Calculations on a single Cu adatom at a close-packed step of Rh(100) with transition-state theory on RPBE with PBEsol's prefactor (remark: the same calculation in r2SCAN+rVV10 missed its lab check on barriers) yield an edge-diffusion jump rate per path along the base of the step at 25 °C of 310000 s⁻¹, an edge-diffusion jump rate per path along the base of the step at 100 °C of 8.6e+06 s⁻¹, an edge-diffusion jump rate per path along the base of the step at 250 °C of 3.8e+08 s⁻¹ and an edge-diffusion jump rate per path along the base of the step at 400 °C of 3.2e+09 s⁻¹. With transition-state theory on PBEsol with r2SCAN+rVV10's prefactor, we obtain for a single Ru adatom at a B step (with a triangular microfacet) of Cu(111) (remark: the same calculation in r2SCAN+rVV10 missed its lab check on barriers; the adatom is metastable, as it's lower once it enters or rearranges the surface) an edge-diffusion jump rate per path along the base of the step at 25 °C of 51000 s⁻¹, an edge-diffusion jump rate per path along the base of the step at 100 °C of 1.8e+06 s⁻¹, an edge-diffusion jump rate per path along the base of the step at 250 °C of 1e+08 s⁻¹ and an edge-diffusion jump rate per path along the base of the step at 400 °C of 9.8e+08 s⁻¹. With transition-state theory on r2SCAN+rVV10, we obtain for a single Ir adatom at an Sn-substituted A-type step of Ir(111), with every second edge atom replaced by Sn (remark: this method missed its lab check on barriers; the adatom is metastable, as it's lower once it enters or rearranges the surface; the added element's arrangement is assumed) an edge-diffusion jump rate per path along the base of the step at 25 °C of 2.6e-08 s⁻¹, an edge-diffusion jump rate per path along the base of the step at 100 °C of 0.00030 s⁻¹, an edge-diffusion jump rate per path along the base of the step at 250 °C of 12 s⁻¹ and an edge-diffusion jump rate per path along the base of the step at 400 °C of 4600 s⁻¹. Calculations on a single Rh adatom at a close-packed step of Mo(110) with transition-state theory on PBEsol with r2SCAN+rVV10's prefactor (remark: the same calculation in r2SCAN+rVV10 missed its lab check on barriers) yield an edge-diffusion jump rate per path along the base of the step at 25 °C of 4900 s⁻¹, an edge-diffusion jump rate per path along the base of the step at 100 °C of 270000 s⁻¹, an edge-diffusion jump rate per path along the base of the step at 250 °C of 2.6e+07 s⁻¹ and an edge-diffusion jump rate per path along the base of the step at 400 °C of 3.3e+08 s⁻¹.